Computed values

| compound | space group | system | functional | remark | off-center distance of the Zn dopant, charge state -2 [Å] |
|---|---|---|---|---|---|
| rutile MgF2 | P42/mnm | Zn on Mg's site | hybrid DFT (HSE06) | this charge state isn't settled | 0.92 |